{"formula": "TaWC2", "sg": "Pmm2", "case": "under biaxial strain of +2% in the (001) plane", "xc": "DFT-PBEsol", "calculated bandgap energy [eV]": 0.00}